Computed values

Crystal; Case; Method; Remark; Centroid of the S d resonance in the conduction band with respect to the VBM [eV]; Lower edge of the resonant S d level in the CB with respect to the VBM [eV]; Highest energy of the S d manifold in the CB relative to the VB edge [eV]; Occupancy of the S d level in the conduction band [%]; Degree of localisation on S of the S d level in the conduction band [%]
sulfur-doped c-BN (F-43m) (S on 3.12% of N sites, 2.7×10²¹ S atoms per cm³); neutral dopants in a periodic supercell, undoped r2SCAN lattice parameters, without SOC; LAK on r2SCAN geometries; not checked against measurements; 7.37; 7.15; 7.55; 0.0; 29